DFT results

HSE06 with spin-orbit coupling where it matters, at 300 K run on defect chalcopyrite zinc aluminum telluride finished: HSE06 density-of-states hole mass mdh = 0.72 m_0
DFT-r2SCAN run on triclinic RaGe₂O₅(12-1) (P-1) (remark: a learned potential puts a cut that couldn't be used 0.07 J/m² lower) finished: E_vac − E_VBM (semilocal DFT) = 6.17 eV, semilocal EA = 2.65 eV
HSEsol run on rhombohedral LuZn₈Co₁₅S₃₂ (R-3m) finished: calculated band-gap energy = 1.50 eV
a hydrogen-like model (on r2SCAN+rVV10's band mass) run on tetragonal Zn₂InNbN₄ (I-42m), La substitutional on Zn (remark: a hydrogen-like estimate) finished: HSE06 depth of the La donor level below the CBM = 0.09 eV, depth of the deepest CTL from the closest band edge (HSE06 hybrid functional) = 0.09 eV
r2SCAN+DMFT at 600 K with no U on the anions, paramagnetic, from the conductivity under 0.5 eV run on orthorhombic SrReO₄ (Cmcm), double counting: following, kelvin: 600, wavelength: 633 finished: DMFT plasma frequency from the optical conductivity below 0.5 eV = 2.81 eV
DFT-r2SCAN run on triclinic GeSi₃₈BC₃₉As (P1) finished: compression modulus = 223 GPa
HSE06 with spin-orbit coupling where it matters, at 300 K run on orthorhombic Ga₂SiO₅ (Pnma), carriers: electrons finished: electron density-of-states effective mass (HSE06) = 0.37 m_0
DFT-r2SCAN run on rhombohedral Mg₁₅ZrTi₁₆O₄₈ (R3) (remark: the magnetic order is undecided) finished: net magnetization = 0.03 μB/atom
r2SCAN+rVV10 run on rhombohedral Mg₂₀Sb₁₃ (R-3m) finished: weighted surface energy γ̄ (Wulff shape) = 0.27 J m-2, largest {hkl} Wulff area fraction = 60 %, equilibrium crystal shape (ECS) flatness = 3.25, elongation of the Wulff polyhedron = 1, formation energy ΔEf for a 5 nm crystallite = -0.284 eV/atom
r2SCAN+rVV10 run on rhombohedral MgSnS₂ (R-3m) finished: compression modulus = 70 GPa
DFT-r2SCAN run on Sr2HfO4 (Pbam), (011) surface finished: surface formation energy = 1.03 J m-2
r2SCAN+rVV10 run on KNa3Pb4Te2Se4 (R-3m) finished: ΔEf = -0.83 eV/atom
DFT-r2SCAN run on Li3Hf2ZrIr3Si3 (P3m1) finished: net magnetization = 0.00 μB/atom
HSE06 with spin-orbit coupling run on tetragonal YbGaAlSe₂S₂ (P4) finished: HSE06 band gap including spin-orbit coupling = 1.72 eV, HSE06 spin splitting at the valence band maximum = 20 meV, linear spin-splitting coefficient at the valence band maximum (HSE06) = 0.07 eV Å, Rashba contribution to the spin texture at the valence band edge (HSE06) = 0.00 %, proportion of spin along one axis at the top of the valence band (HSE06 functional) = 100 %, HSE06 overall share of valence-band-edge spins along a single axis = 81 %
DFT-r2SCAN run on tetragonal La₂NS(310) (I4/mcm) (remark: perhaps lowered by a distortion) finished: surface formation energy = 0.34 J m-2
r2SCAN+U run on Zn2Ni11O13 (Immm) finished: net magnetization = 0.00 μB/atom
DFT-r2SCAN run on sulvanite-type copper tantalum telluride finished: ΔEf = -0.33 eV/atom
r2SCAN+rVV10 run on orthorhombic selenium dioxide (Pna2₁) finished: shear elastic modulus = 16 GPa, Young modulus = 38 GPa
RPBE run on orthorhombic CoNi₃Sb₄(001) (Pmma), slab: large finished: E_ads(H) from RPBE = -0.13 eV, E_ads(S) from RPBE = -0.32 eV, RPBE adsorption energy of H relative to that of S = 0.20 eV
DFT-r2SCAN run on orthorhombic W₃CoB₃(130) (Cmcm), spin polarization neglected finished: electron work function = 4.88 eV
DFT-r2SCAN run on trigonal Mn₉Rh₂Te₉ (P-3) finished: ΔEf = -0.47 eV/atom
DFT-HSE06 run on BaCuSF (P4/nmm) finished: ΔEf = -2.24 eV/atom
r2SCAN+U+rVV10 run on triclinic (H₃O)PbFe₅(HSO₄)₆(SO₄)₆ (P1) finished: ΔEf = -1.46 eV/atom
DFT-r2SCAN run on RhPtP (F-43m), (100) surface finished: surface formation energy = 1.15 J m-2